DFT results

1. monoclinic MoO8P2 (No. 12): r²SCAN+rVV10 Bader volume averaged over Mo sites 8.6 Å3, Bader volume averaged over P sites 2.8 Å3, Bader volume averaged over O sites 14.7 Å3
2. monoclinic MnSe2O6 (No. 14): r²SCAN+U Bader volume averaged over Mn sites 6.6 Å3, Bader volume averaged over Se sites 15.3 Å3, Bader volume averaged over O sites 14.7 Å3
3. monoclinic ZnAu2Pd2 (No. 12): DFT-r2SCAN Bader volume averaged over Pd sites 15.6 Å3, Bader volume averaged over Au sites 17.9 Å3, Bader volume averaged over Zn sites 11.3 Å3
4. cubic ordered Mg2Sn0.75Ge0.25 (No. 221): DFT-r2SCAN Bader volume averaged over Mg sites 7.9 Å3, Bader volume averaged over Sn sites 59.8 Å3, Bader volume averaged over Ge sites 53.3 Å3
5. monoclinic Bi2CaO4 (No. 15): DFT-r2SCAN Bader volume averaged over Ca sites 12.1 Å3, Bader volume averaged over Bi sites 24.1 Å3, Bader volume averaged over O sites 15.8 Å3
6. hexagonal NdCsO2 (No. 194): DFT-r2SCAN Bader volume averaged over Cs sites 30.4 Å3, Bader volume averaged over Nd sites 17.5 Å3, Bader volume averaged over O sites 16.6 Å3
7. Ti6Sn2N (P-3m1): DFT-r2SCAN Bader volume averaged over Ti sites 12.9 Å3, Bader volume averaged over Sn sites 28.5 Å3, Bader volume averaged over N sites 11.3 Å3
8. orthorhombic Al8Co2Pr (No. 55): DFT-r2SCAN Bader volume averaged over Pr sites 21.0 Å3, Bader volume averaged over Co sites 30.6 Å3, Bader volume averaged over Al sites 11.9 Å3
9. tetragonal GaMgSr2 (No. 123): DFT-r2SCAN Bader volume averaged over Sr sites 23.1 Å3, Bader volume averaged over Mg sites 43.3 Å3, Bader volume averaged over Ga sites 41.3 Å3
10. C26H26O8 (P-1): r²SCAN+rVV10 Bader volume averaged over C sites 9.9 Å3, Bader volume averaged over H sites 5.5 Å3, Bader volume averaged over O sites 16.6 Å3
11. C12H19N3O2 (P-1): r²SCAN+rVV10 Bader volume averaged over C sites 7.7 Å3, Bader volume averaged over H sites 6.4 Å3, Bader volume averaged over O sites 17.8 Å3, Bader volume averaged over N sites 13.5 Å3
12. hexagonal Ga2Au3Pd3 (No. 189): DFT-r2SCAN Bader volume averaged over Pd sites 15.9 Å3, Bader volume averaged over Au sites 18.6 Å3, Bader volume averaged over Ga sites 11.6 Å3
13. alpha-CoSO4: r²SCAN+U Bader volume averaged over Co sites 9.3 Å3, Bader volume averaged over S sites 3.5 Å3, Bader volume averaged over O sites 13.6 Å3
14. monoclinic Au2Cs4O (No. 12): DFT-r2SCAN Bader volume averaged over Cs sites 38.1 Å3, Bader volume averaged over Au sites 46.6 Å3, Bader volume averaged over O sites 20.1 Å3
15. tetragonal PrSbTe (No. 129): r²SCAN+rVV10 Bader volume averaged over Pr sites 21.2 Å3, Bader volume averaged over Sb sites 31.4 Å3, Bader volume averaged over Te sites 38.1 Å3
16. monoclinic Al3AgBa2 (No. 8): DFT-r2SCAN Bader volume averaged over Ba sites 30.8 Å3, Bader volume averaged over Ag sites 33.3 Å3, Bader volume averaged over Al sites 26.9 Å3